We ran RPBE//r2SCAN+rVV10 on a neutral B atom on Al's site in hydrogen-covered AlN(0001) (0.75 ML H coverage, 1.00 nm² surface cell) (remark: r2SCAN+rVV10 missed its lab check) and found that its segregation energy to a covered site of the outermost atomic layer from the fifth (negative values favor segregation) is -1.01 eV, its ΔE_seg, 5th atomic layer → threefold outermost-layer site (< 0 if favourable) is -1.36 eV and its segregation energy from the fifth to the third atomic layer (negative if favorable) is -0.20 eV.